double perovskite Sr$_2$YMoO$_6$ | r2SCAN+U | hole eff. mass (7° from ab-plane normal): 2.2 m_e | hole effective mass along [010]: 3.5 m_e | hole effective mass at 7° from the a axis: 13 m_e
PdUCl$_6$ (C2/m) | r2SCAN+rVV10 shifted to the HSE06 gap | refractive index n at 589 nm for polarisation normal to (100): 4.20 | refractive index along the c axis at 589 nm: 0.22 | refractive index along the b axis at 589 nm: 2.11